S at the Σ9 (114)[1-10] symmetric tilt grain boundary in bcc Mo, one solute atom per 0.84 nm² / r²SCAN (remark: only its sign was checked against measurements) / Rice-Wang embrittlement energy per solute atom, signed negative for embrittlers and positive for cohesion enhancers, solute not redistributed after cleavage: -1.59 eV / change in work of separation per unit area (solute left in its as-cleaved position): -0.30 J m-2